Calculated properties

Calculations on a thin-film stack with amorphous Al2O3 over amorphous SiO2 (interface index 2) with r2SCAN meta-GGA (remark: one small model of the interface; the same calculation in HSE06 missed its lab check) yield a valence band offset (VBM of amorphous Al2O3 less that of amorphous SiO2) of 0.47 eV and a conduction band offset (CBM of amorphous SiO2 less that of amorphous Al2O3) of 1.52 eV. Calculations on interstitial N in In3AlAs4 in P-43m (an ordered alloy) with HSE06 hybrid DFT (remark: a lower state may be missing; spin-orbit coupling matters here, and is left out; a charge may not be stable; this method missed its lab check) yield a transition level above valence band (0/-1) of 1.00 eV and a transition level below conduction band (0/-1) of 0.04 eV.